DFT results

1. CaTiO3 (perovskite), (001) film biaxially strained by -3%, Pm structure, pseudo-cubic cell with a ≤ b: LDA (remark: the same calculation in PBEsol on the r2SCAN+rVV10 structure missed its lab check) optical permittivity along a 6.22, optical permittivity along b 6.20, optical permittivity along c 5.77
2. perovskite SrTiO3, (111) film clamped to the lattice of SrRuO3, space group C2/c, pseudocubic axes a ≤ b ≤ c: LDA (remark: the same calculation in PBEsol on the r2SCAN+rVV10 structure missed its lab check; its symmetry isn't settled) optical permittivity along a 6.36, optical permittivity along b 6.34, optical permittivity along c 6.34
3. Be-doped rock-salt MgO (1 Be replacing Mg in 16 formula units), (001) film clamped to the lattice of NbN, space group Cm, pseudocubic axes a ≤ b: PBEsol on r2SCAN+rVV10 geometries (remark: this method missed its lab check) optical permittivity along a 3.31, optical permittivity along b 3.31, optical permittivity along c 3.14
4. rutile (101) TiO2/SiO2 SL, 1/3 cation-layer stacking, stress-free, P21 symmetry, ideal rutile axes: LDA (remark: the same calculation in PBEsol on the r2SCAN+rVV10 structure missed its lab check) optical permittivity along a 4.56, optical permittivity along b 4.55, optical permittivity along c 4.74
5. anatase TiO2:Al,F (1 Al replacing Ti, 1 F replacing O, 16-formula-unit cell), most favorable arrangement found, cell and ions relaxed, space group Pm, axes referred to ideal anatase, a ≤ b: PBEsol (remark: the same calculation in PBEsol on the r2SCAN+rVV10 structure missed its lab check) optical permittivity along a 6.41, optical permittivity along b 6.52, optical permittivity along c 5.92
6. Ba3Hf2O7 (Ruddlesden-Popper), pseudomorphic (001) layer, in-plane strain ε_xx = ε_yy = +2%, I4/mmm, indexed on the ideal RP cell with b ≥ a: PBEsol on r2SCAN+rVV10 geometries (remark: this method missed its lab check; functionals give different space groups) optical permittivity along a 4.48, optical permittivity along b 4.48, optical permittivity along c 4.58
7. perovskite SrTiO3 with 1 Sr replaced by Ba in a supercell of 4 formula units, (001) film clamped to the lattice of SrVO3, space group Cmm2, pseudocubic axes a ≤ b: PBEsol (remark: the same calculation in PBEsol on the r2SCAN+rVV10 structure missed its lab check; for one orientation of the dopants) optical permittivity along a 6.20, optical permittivity along b 6.14, optical permittivity along c 5.41
8. Sn-substituted rutile TiO2 (1 Sn_Ti per 8-f.u. cell), (101) layer lattice-matched to SnO2 by in-plane strain, P1 symmetry, axes labeled as in ideal rutile: LDA (remark: the same calculation in PBEsol on the r2SCAN+rVV10 structure missed its lab check; for one orientation of the dopants) optical permittivity along a 6.22, optical permittivity along b 6.18, optical permittivity along c 7.85
9. anatase TiO2:Ge (6 Ge_Ti per 8 f.u.), single SQS, zero stress, space group C2/m, ideal anatase axes with a ≤ b: PBEsol (remark: the same calculation in PBEsol on the r2SCAN+rVV10 structure missed its lab check) optical permittivity along a 4.62, optical permittivity along b 4.61, optical permittivity along c 4.67
10. rutile (100) TiO2/SiO2 SL, 2 and 2 cation planes in turn, stress-free, space group Pmn21, the ideal rutile cell's axes: LDA (remark: the same calculation in PBEsol on the r2SCAN+rVV10 structure missed its lab check) optical permittivity along a 5.04, optical permittivity along b 5.14, optical permittivity along c 6.55
11. anatase TiO2 with 7 Ge for Ti in 8 formula units, one quasi-random cell, stress-free, space group P-42m, the ideal anatase cell's axes a ≤ b: LDA (remark: the same calculation in PBEsol on the r2SCAN+rVV10 structure missed its lab check) optical permittivity along a 4.22, optical permittivity along b 4.22, optical permittivity along c 4.29
12. Zr-alloyed RP Sr2TiO4 (1 Ti → Zr per 4 f.u.), fully relaxed, space group P4/m, axes of the ideal Ruddlesden-Popper cell with a ≤ b: PBEsol on r2SCAN+rVV10 geometries (remark: this method missed its lab check) optical permittivity along a 4.88, optical permittivity along b 4.88, optical permittivity along c 4.68
13. PbTiO3 (perovskite), (001) epilayer with -2% biaxial strain, sp. gr. P4mm, pseudocubic a ≤ b: LDA (remark: the same calculation in PBEsol on the r2SCAN+rVV10 structure missed its lab check) optical permittivity along a 7.61, optical permittivity along b 7.61, optical permittivity along c 7.02
14. anatase TiO2:Si (1 Si_Ti per 8 f.u.), (101) film, 0% epitaxial strain, P-42m phase, ideal anatase axes: PBEsol on r2SCAN+rVV10 geometries (remark: this method missed its lab check) optical permittivity along a 6.41, optical permittivity along b 6.41, optical permittivity along c 6.04
15. rutile TiO2 with 3 Te for Ti in 8 formula units, one quasi-random cell, stress-free, space group C2, the ideal rutile cell's axes a ≤ b: LDA (remark: the same calculation in PBEsol on the r2SCAN+rVV10 structure missed its lab check) optical permittivity along a 6.68, optical permittivity along b 6.68, optical permittivity along c 9.42
16. perovskite CdSnO3, stress-free, space group Pnma, pseudocubic axes a ≤ b ≤ c: PBEsol (remark: the same calculation in PBEsol on the r2SCAN+rVV10 structure missed its lab check; the gap is narrow, which makes responses unsure) optical permittivity along a 5.32, optical permittivity along b 5.32, optical permittivity along c 5.29
17. (Sc, Sb) co-doped rutile TiO2 with 1 Sc and 1 Sb on Ti sites in 8 formula units, lowest-energy config. found, stress = 0, SG C2/m, ideal rutile axes a ≤ b: PBEsol (remark: the same calculation in PBEsol on the r2SCAN+rVV10 structure missed its lab check) optical permittivity along a 6.23, optical permittivity along b 6.23, optical permittivity along c 7.18
18. Sn-alloyed RP Sr4Ti3O10 (1 Ti → Sn per 2 f.u.), fully relaxed, space group C2/m, axes of the ideal Ruddlesden-Popper cell with a ≤ b: PBEsol (remark: the same calculation in PBEsol on the r2SCAN+rVV10 structure missed its lab check) optical permittivity along a 5.36, optical permittivity along b 5.36, optical permittivity along c 5.21
19. rutile TiO2 with 2 Ga for Ti and 1 O vacancy in 8 formula units, lowest arrangement found, stress-free, space group P1, the ideal rutile cell's axes a ≤ b: PBEsol on r2SCAN+rVV10 geometries (remark: this method missed its lab check) optical permittivity along a 6.11, optical permittivity along b 6.12, optical permittivity along c 7.01
20. Ba-alloyed RP Sr2TiO4 (2 Sr → Ba per 4 f.u.), lowest arrangement found, stress-free, space group Pmma, the ideal Ruddlesden-Popper cell's axes a ≤ b: PBEsol (remark: the same calculation in PBEsol on the r2SCAN+rVV10 structure missed its lab check) optical permittivity along a 5.19, optical permittivity along b 5.19, optical permittivity along c 4.90
21. rutile-phase TiO2 containing 1 Al in place of Ti and 1 Cl in place of O per 16 formula units, lowest-energy configuration found, relaxed to zero stress, space group Cm, parent rutile axes with a ≤ b: PBEsol on r2SCAN+rVV10 geometries (remark: this method missed its lab check; the rutile cell can't hold a distortion that may lower it) optical permittivity along a 6.67, optical permittivity along b 6.67, optical permittivity along c 8.18
22. rutile TiO2 with 2 Ta for Ti and 2 N for O in 8 formula units, lowest arrangement found, stress-free, space group P1, the ideal rutile cell's axes a ≤ b: PBEsol on r2SCAN+rVV10 geometries (remark: this method missed its lab check) optical permittivity along a 7.55, optical permittivity along b 7.55, optical permittivity along c 8.96
23. TiO2 in the rutile structure with Al on 2 of the Ti sites and 1 O site left vacant in 16 formula units, energetically preferred among sampled configurations, (001) thin film coherent with RuO2, Cm structure, axes a ≤ b of the rutile parent cell: PBEsol (remark: the same calculation in PBEsol on the r2SCAN+rVV10 structure missed its lab check; the rutile cell can't hold a distortion that may lower it) optical permittivity along a 6.39, optical permittivity along b 6.39, optical permittivity along c 7.65
24. SrTiO3 (perovskite, 8 f.u.) with 1 N-for-O and 1 F-for-O substitutions, most stable configuration found, fully relaxed, P1 symmetry, pseudocubic a ≤ b ≤ c: PBEsol (remark: the same calculation in PBEsol on the r2SCAN+rVV10 structure missed its lab check; its symmetry isn't settled) optical permittivity along a 6.16, optical permittivity along b 6.13, optical permittivity along c 5.93